First-principles data

formula & space group & system & theory & result \\
\hline
tetragonal Cu2BiTbO2S2 & P4mm & (100) surface plane & r2SCAN & surface energy 0.9 J/m^2 \\
Sn5B2O13 & P2 & - & HSE06 & theoretical bandgap energy 3.1 eV \\
monoclinic CaNaHO & Pm & - & r2SCAN & shear modulus μ 42 GPa; Young modulus 101 GPa \\
Nd6O7Se2 & P2/m & (102) surface & r2SCAN & surface energy 0.8 J/m^2 \\